{"formula": "ordered BaHf0.5Zr0.25Ti0.25S3", "sg": "I4mm, #107", "xc": "SevenNet-l3i5 (machine-learned potential)", "remark": "doubtful: the cell and its end members may not have kept one structure", "energy of mixing from Ba2HfTiS6 and Ba2HfZrS6 in the P4mm structure [meV/atom]": 3.184}